When YNiAl3 (Pnma, no. 62) is calculated with DFT (r2SCAN) (remark: +4.21 eV on another face), the r2SCAN-calculated ΔΔE_ads(C − O) is 3.98 eV.